Calculated properties

Task: estimate the ωB97X-D3(BJ) result for the reactant complex of the gas-phase protolysis HfI4 + PH3 → Hf(PH2)I3 + HI (singlet).
Answer: Hf–I distance (bond broken in the reaction) 2.68 angstrom, Hf–I Mayer BO (bond cleaved in the reaction) 1.12, H–P distance (bond broken in the reaction) 1.41 angstrom, H–P Mayer BO (bond cleaved in the reaction) 0.95, d(Hf–P) for the bond formed by the reaction 2.74 angstrom and MBO of the Hf–P bond that forms in the reaction 0.51